Co6MoTi in P-6m2, #187 was studied in MACE-MPA-0 (machine-learned potential), where its Hill shear modulus equals 90.21 GPa, its VRH-averaged elastic modulus E equals 234.8 GPa, its stiffness matrix element C11 equals 342.2 GPa, its stiffness matrix element C12 equals 139.6 GPa, its stiffness matrix element C13 equals 115.0 GPa and its stiffness matrix element C33 equals 348.5 GPa.
Within PET-MAD-S 1.6 (machine-learned potential), LiCa2AgCl6 in R3 is found to have a Hill shear modulus of 11.48 GPa, a VRH-averaged elastic modulus E of 30.83 GPa, a stiffness matrix element C11 of 47.00 GPa, a stiffness matrix element C12 of 26.00 GPa, a stiffness matrix element C13 of 25.73 GPa and a stiffness matrix element C33 of 45.90 GPa.
CsGeBiI6 in P312, #149 was studied in GGA-PBEsol, where its Hill shear modulus equals 3.15 GPa, its VRH-averaged elastic modulus E equals 8.51 GPa, its stiffness matrix element C11 equals 17.24 GPa, its stiffness matrix element C12 equals 9.17 GPa and its stiffness matrix element C13 equals 7.93 GPa.
Sn6Ge5Si5 in P3m1 was studied in PET-OMat-S+D3(BJ) (machine-learned potential), where its Hill shear modulus equals 33.44 GPa, its VRH-averaged elastic modulus E equals 80.52 GPa, its stiffness matrix element C11 equals 89.16 GPa, its stiffness matrix element C12 equals 26.85 GPa, its stiffness matrix element C13 equals 14.78 GPa and its stiffness matrix element C33 equals 117.9 GPa.
Within PET-MAD-S 1.6 (machine-learned potential), Zr3MgO in Cmcm, #63 is found to have a Hill shear modulus of 60.99 GPa, a VRH-averaged elastic modulus E of 153.6 GPa, a Voigt-Reuss-Hill Poisson ratio ν_VRH of 0.259, a polycrystalline longitudinal sound velocity of 5.766 km/s, an aggregate shear-wave velocity VS of 3.288 km/s and a Debye temperature (elastic) of 411.5 K.
Y3Sc3Al2N8 in R3m was studied in PET-OMAD-S (machine-learned potential), where its Hill shear modulus equals 120.6 GPa, its VRH-averaged elastic modulus E equals 298.8 GPa, its stiffness matrix element C11 equals 358.3 GPa, its stiffness matrix element C12 equals 124.5 GPa, its stiffness matrix element C13 equals 87.80 GPa and its stiffness matrix element C33 equals 402.3 GPa.
In3Ga2BSb6 in P3m1 was studied in PET-OMAD-S (machine-learned potential), where its Hill shear modulus equals 21.48 GPa, its VRH-averaged elastic modulus E equals 56.03 GPa, its stiffness matrix element C11 equals 74.32 GPa, its stiffness matrix element C12 equals 30.88 GPa, its stiffness matrix element C13 equals 31.03 GPa and its stiffness matrix element C33 equals 98.49 GPa.
Within GGA-PBEsol, Rb2CdSiTe4 in I-42m is found to have a Hill shear modulus of 9.08 GPa, a VRH-averaged elastic modulus E of 23.41 GPa, a stiffness matrix element C11 of 30.58 GPa, a stiffness matrix element C12 of 11.76 GPa and a stiffness matrix element C13 of 8.47 GPa.
Within PET-OMat-S (machine-learned potential), Au3Ba6Sb2As in C2/c, #15 is found to have a Hill shear modulus of 14.90 GPa, a VRH-averaged elastic modulus E of 38.60 GPa, a maximum phonon frequency at Γ (simulation cell) of 106.1 cm^-1, a relative energy vs. Immm ordering of 0.070 meV atom⁻¹, a Voigt-Reuss-Hill Poisson ratio ν_VRH of 0.295 and a polycrystalline longitudinal sound velocity of 2.735 km/s.
Within GGA-PBEsol, SnHgNa2SSe3 in Cm, #8 is found to have a Hill shear modulus of 7.85 GPa, a VRH-averaged elastic modulus E of 21.48 GPa, a Voigt-Reuss-Hill Poisson ratio ν_VRH of 0.368, a polycrystalline longitudinal sound velocity of 2.762 km/s and an aggregate shear-wave velocity VS of 1.261 km/s.
C46H44N6S2 in P-1, #2 was studied in r2SCAN+D3(BJ), where its Hill shear modulus equals 3.55 GPa, its VRH-averaged elastic modulus E equals 9.70 GPa and its Voigt-Reuss-Hill Poisson ratio ν_VRH equals 0.365.
SnAl2GaCoSc3Ge in Ima2, #46 was studied in PET-OMat-S (machine-learned potential), where its Hill shear modulus equals 58.46 GPa, its VRH-averaged elastic modulus E equals 144.0 GPa, its Voigt-Reuss-Hill Poisson ratio ν_VRH equals 0.232, its polycrystalline longitudinal sound velocity equals 5.694 km/s, its aggregate shear-wave velocity VS equals 3.365 km/s and its Debye temperature (elastic) equals 422.1 K.
SnMn3Ge2 in P6/mmm, #191 was studied in GGA-PBEsol, where its Hill shear modulus equals 88.52 GPa, its VRH-averaged elastic modulus E equals 220.2 GPa, its stiffness matrix element C11 equals 281.4 GPa, its stiffness matrix element C12 equals 93.57 GPa, its stiffness matrix element C13 equals 72.59 GPa and its stiffness matrix element C33 equals 251.8 GPa.
VTe2 in Pa-3, #205 was studied in r2SCAN+rVV10, where its Hill shear modulus equals 44.51 GPa, its VRH-averaged elastic modulus E equals 107.7 GPa, its highest spin magnetic moment among all atomic sites equals 2.687 μ_B, its relative energy (octahedral 1T polymorph taken as zero) equals -109.5 meV atom⁻¹, its Voigt-Reuss-Hill Poisson ratio ν_VRH equals 0.210 and its polycrystalline longitudinal sound velocity equals 4.284 km/s.
Within MACE-MPA-0 (machine-learned potential), YTeSe2O in P4/nmm is found to have a Hill shear modulus of 23.46 GPa, a VRH-averaged elastic modulus E of 61.04 GPa, a stiffness matrix element C11 of 115.6 GPa, a stiffness matrix element C12 of 59.90 GPa, a stiffness matrix element C13 of 31.42 GPa and a stiffness matrix element C33 of 47.67 GPa.
Within PET-MAD-S 1.6 (machine-learned potential), Sn2Ca3O7 in I4/mmm, #139 is found to have a Hill shear modulus of 82.14 GPa, a VRH-averaged elastic modulus E of 207.2 GPa, a stiffness matrix element C11 of 287.1 GPa, a stiffness matrix element C12 of 60.12 GPa, a stiffness matrix element C13 of 83.74 GPa and a stiffness matrix element C33 of 274.9 GPa.